Calculated properties

Within EAM (force field), Pd4Ag5 (Immm, no. 71) (under biaxial strain of -1.5% in the (100) plane) is found to have a strain energy per atom of 4.503 meV per atom and a mean in-plane stress (negative in compression) of -3.069 GPa.

MoCo7 (Pmmm) was studied in GAM, where its net magnetic moment μ equals 1.5 μB/atom.

Within PET-OMat-S (machine-learned potential), Ti2Co2Ag (P4/mbm, no. 127) is found to have a VRH shear modulus G of 56.60 GPa, an E_Hill of 150.2 GPa, an elastic stiffness coefficient c11 of 217.3 GPa, an elastic stiffness coefficient c12 of 124.7 GPa, an elastic stiffness coefficient c13 of 94.01 GPa and an elastic stiffness coefficient c33 of 244.7 GPa.

Within DFT (r2SCAN), SnTiO3 (Amm2, no. 38) is found to have a conduction-band effective mass of 1.11 m_e.